Computed values

crystal; symmetry; theory; remark; result
Tl3CrNp2Te6; C2/m; r2SCAN+rVV10; -; volume per atom 33.3 Å^3/atom
SrV2F12; P-4m2; r2SCAN+rVV10; -; in-plane (ab) electron effective mass 4.6 m₀
MnRhPtGa; I-4m2; r²SCAN; -; volume per atom 14.1 Å^3/atom
Ba2Pt7Al12; P-6; r²SCAN; -; "closest Pt–Al contact distance 2.50 Å; closest Ba–Al contact distance 3.29 Å; closest Ba–Pt contact distance 3.31 Å"
Cs3Y3USe8; R-3m; HSE06; -; computed minimum direct band gap 2.38 eV
Ni2PdPt3; P4/mmm; r²SCAN; -; "average QTAIM atomic volume of Ni 9.7 Å3; average QTAIM atomic volume of Pd 14.2 Å3; average QTAIM atomic volume of Pt 16.4 Å3"
MnTe2O5; P4_2/nbc; HSE06; -; "computed minimum direct band gap 3.22 eV; computed band gap including spin-orbit coupling 3.15 eV"
ZnSn(BO3)2; R-3; r²SCAN; -; "effective hole mass parallel to the ab plane 1.4 m₀; effective hole mass along the crystallographic c axis 4.0 m₀"
YPt2GaGe; P4/nmm; r²SCAN; -; "Ga 4p orbital occupancy per atom 2.4; barycentre of the filled part of the Ga 4p band referenced to the Fermi energy -3.65 eV; Ge 4s orbital occupancy per atom 1.4; barycentre of the filled part of the Ge 4s band referenced to the Fermi energy -9.47 eV; Ge 4p orbital occupancy per atom 2.8; barycentre of the filled part of the Ge 4p band referenced to the Fermi energy -4.34 eV"
Lu3Y13O24; C2; r²SCAN; -; ΔE(VB1–VB2) 0.00 eV
Ba2Mg4AgSn3; P-4m2; r²SCAN; -; "EFG tensor eigenvalue Vzz for Ba 3.53 ×10²¹ V/m²; EFG asymmetry parameter η at the Ba site 0.58; Ba quadrupolar coupling constant CQ (absolute value) 20.1 MHz; highest pure quadrupole resonance frequency of barium 10.6 MHz; EFG tensor eigenvalue Vzz for Ag 8.76 ×10²¹ V/m²; EFG asymmetry parameter η at the Ag site 0.00"
KCdPO4; Cmcm; r²SCAN; -; formation energy from the elements -2.18 eV per atom
Y2NiRuGa4; Amm2; r²SCAN; -; "elastic tensor component C44 16.8 GPa; elastic tensor component C55 48.3 GPa; elastic tensor component C66 85.2 GPa"
YScO2S; P21/m; HSE06; -; computed band gap 3.98 eV
Ba2ZrMoO6; I4/mmm; r2SCAN+U; -; in-plane (ab) electron effective mass 0.43 m₀
Cs3AgCo2Cl8; P-3m1; r2SCAN+U+rVV10 shifted to the HSE06 gap; -; "lowest photon energy with direct absorption coefficient α_dir ≥ 1 μm⁻¹ 4.43 eV; computed offset of the absorption onset above the band gap 0.33 eV; lowest photon energy with direct absorption coefficient α_dir ≥ 10 μm⁻¹ 4.73 eV; α at 589 nm (direct transitions only) 0.00 per μm; photovoltaic efficiency limit of a 0.5 μm film from direct optical transitions 0.0 %"
NbAuZn2; P4/mmm; r²SCAN; -; "shear modulus μ 51.5 GPa; Young modulus 138 GPa; transverse contraction ratio 0.34; mass density 11.1 g/cm³; K 147 GPa; universal anisotropy index (5G_V/GR + KV/KR − 6) 1.4"
ZrTiCN; R3m; r²SCAN; metallic, and in good metals electrons carry most of the heat; "κe (Wiedemann–Franz, 300 K) 47 W m-1 K-1; bulk/shear modulus ratio 1.40; longitudinal sound velocity 9.05 km/s; shear sound velocity 5.47 km/s; Debye-averaged speed of sound 6.05 km/s; Debye temperature (ΘD) 804 K; minimum phonon thermal conductivity 2.2 W m-1 K-1"
BaMg4AuZn2; R-3m; r²SCAN; -; "unscreened Drude plasma energy 4.68 eV; lowest principal unscreened plasma frequency 2.54 eV; energy of the lowest-lying plasmon 9.54 eV; −Re(ε)/Im(ε) at a wavelength of 633 nm 0.44; opaque-surface solar absorptance α_sol 27 %; luminous transmittance T_lum for a 10 nm thin film 20 %"
Cs2H2As2O7; C2/c; r²SCAN; -; "density of states effective mass for electrons 0.54 m₀; effective DOS Nc (T = 300 K) 9.9e+18 per cm³; energy of the next conduction band above the lowest one 0.69 eV; hole mass 8.7 m₀; hole density-of-states effective mass 7.7 m₀; Nv at 300 K 5.3e+20 per cm³"
LaPd12Bi3; P4/mmm; r²SCAN; -; "CIE 1976 lightness 82; redness (a*) 0.00; colour coordinate b* 2; chroma in the CIE L*a*b* colour space 2"
Sr2CaAu4Al3; P-4m2; r²SCAN; -; "imaginary part of the interband dielectric function at 0.5 eV 80; imaginary part of the interband dielectric function at 0.75 eV 73; imaginary part of the interband dielectric function at 1 eV 35; imaginary part of the interband dielectric function at 1.25 eV 27; imaginary part of the interband dielectric function at 1.5 eV 25; imaginary part of the interband dielectric function at 2 eV 12"
Y5ZrIn6; C2/m; r²SCAN; -; "In 5p orbital occupancy per atom 2.2; barycentre of the filled part of the In 5p band referenced to the Fermi energy -2.27 eV"
NaMnAm3Ti3O12; P1; r2SCAN+U; -; "EFG tensor eigenvalue Vzz for Na -0.94 ×10²¹ V/m²; EFG asymmetry parameter η at the Na site 0.61; Na quadrupolar coupling constant CQ (absolute value) 2.36 MHz; highest pure quadrupole resonance frequency of sodium 1.25 MHz; EFG tensor eigenvalue Vzz for Mn 0.94 ×10²¹ V/m²; EFG asymmetry parameter η at the Mn site 0.54"